Calculated properties

Within hybrid DFT (HSE06), a vacancy of Ga in beta-Ga2O3 (C2/m) (on the Ga site with 4 O neighbours at a mean 1.84 Å, net spin 1 μB at charge 0 and 2 μB at charge -1, in a metastable form at charge 0) (remark: one charge is never the lowest (negative U); may be a broken-symmetry spin state; the carrier's state changes on the way, so the curve is extrapolated; the carrier changes its orbital on the way; from an extrapolated curve; such barriers missed their lab check, and real ones can be far lower) is found to have an Eb,n (classical, CC diagram, q = 0 before capture) of 0.42 eV. Within r2SCAN+rVV10, the point defect Co_As in monoclinic As2Se3 (P21/c, no. 14) (on the 4e site with 3 Se neighbours at a mean 2.42 Å) (remark: this charge state isn't settled) is found to have a Bader charge of the Co atom in charge state +1 of 0.63 e and a Bader charge of the Co atom in charge state 0 of 0.70 e. Within CCSD(T)//ωB97X-D3(BJ), the reaction FeCl(CO)3(g) + e⁻ → Fe(CO)3⁺(g) + Cl⁻(g) + e⁻ (remark: not checked against measurements; some of this molecule's thresholds have a large triples correction; a ground state's spin is unsure) is found to have a thermochemical onset at 0 K of 7.24 eV. Within PBEsol on HSE06 geometries, Al on Y's site next to Hf on Y's site in cubic Y2O3 (Ia-3) (charge 0, spin 1/2, on the Y site with 6 O at a mean 2.28 Å and the Y site with 6 O at a mean 2.28 Å, about C1 symmetry, nucleus: Hf with 6 O at 2.00 to 2.20 Å, part of the defect, 5.19 Å from the atom with the most spin) is found to have a net spin within the atom's Voronoi cell of 0.004 electrons. Within DD-r2SCAN, S_O-V_O in hafnon (HfSiO4) (in the lowest form on its migration path) (remark: not checked against measurements) is found to have a V_rel (q = 0) of 7.0 Å^3. Within DFT (r2SCAN), an O atom (bonded to 2 Ga and 1 Zn; 3.45 Å from the defect) at an O vacancy (charge 0; the missing O was bonded to 2 In, 1 Ga and 1 Zn; nearest metals In at 1.7 Å, Zn at 1.9 Å, Ga at 2.1 Å, In at 2.7 Å and Zn at 3.7 Å) in amorphous mixed oxide of indium, gallium and zinc in the atomic proportions 2:1:3 (remark: such values missed their lab check; a learned potential made the glass) is found to have a ¹⁷O quadrupolar coupling constant C_Q of -3.95 MHz and an asymmetry parameter of the nuclear quadrupole interaction of 0.82. The band of the antisymmetric Ga-N stretch of N bonded to three Ga and Si (mixed with the Ga-N stretch of N bonded to two C and Ga; the lower in wavenumber of 2 such; one mode per cell) at the reacting site after the step SiMe3(NMe2) → SiMe3* + NMe2* on bare GaN(10-10) (1.0 nm² cell) was studied in rev-vdW-DF2 (remark: not checked against measurements; the product may have lower forms), where its IIR per cell (E ⊥ surface) equals 1.7 km/mol. The point defect Tc_C in diamond (C) (net spin 2 μB at charge +1 and 1 μB at charge 0) was studied in DFT (r2SCAN) (remark: such energies were too low in their lab check), where its vertical emission energy for radiative capture of an electron by the defect in charge state +1 equals 3.48 eV, its optical ionization energy (vertical) for electron detrapping from charge 0 equals 3.56 eV, its Eem^vert (h⁺ capture, initial q = 0) equals 0.80 eV and its optical ionization energy (vertical) for hole detrapping from charge +1 equals 0.88 eV.